Task: estimate the r2SCAN+rVV10 result for the reaction O-Hf(NEt2)3* → O-HfH(NEt2)2* + EtN=CHMe (β-hydride elimination; following O-H* + Hf(NEt2)4 → O-Hf(NEt2)3* + HNEt2; the grafted Hf is bonded to one O and one OH of the surface) on α-cristobalite SiO2(101) surface with a single-silanol density of 4.9 nm⁻² (1.63 nm² cell) (remark: not checked against measurements; other bonds change too).
Answer: backward barrier from the adsorbed products 0.15 eV

Task: estimate the HSE06-D3(BJ)//r2SCAN+rVV10 with a CCSD(T) cluster correction result for the etch step (*Si)CF3 + HF(g) → *SiF + CHF3(g) (HF breaking the last C-Si back bond; once the site has reacted with 2 F2; C in place of the reacting Si atom) on dimerized Si(100)-(2×1) with one terminal Si-F bond per dimer atom (1.18 nm² cell) (remark: r2SCAN+rVV10 missed its lab check on barriers; may include the relief of strain in an etched pit).
Answer: backward barrier from the surface-bound products 3.79 eV